Within r2SCAN+rVV10, a short-circuited Mo(110)/Hf0.5Zr0.5O2(001)/Mo(110) capacitor with a polar Pca2_1 film (8 cation planes thick, ordered alloy, bcc Mo strained to fit the film, abrupt single-domain model, polarization counted from cubic fluorite, polarized from bottom to top, with one added O atom between cation planes 6 and 7 from the bottom, one per 79 Å², neutral cell, planes counted from the interface that the polarization points away from) (remark: not checked against measurements) is found to have a defect-induced band shift relative to the Fermi level in cation plane 1 of 0.06 eV, a defect-induced band shift relative to the Fermi level in cation plane 2 of 0.15 eV, a defect-induced band shift relative to the Fermi level in cation plane 3 of 0.23 eV, a defect-induced band shift relative to the Fermi level in cation plane 4 of 0.30 eV, a defect-induced band shift relative to the Fermi level in cation plane 5 of 0.36 eV and a defect-induced band shift relative to the Fermi level in cation plane 6 of 0.41 eV.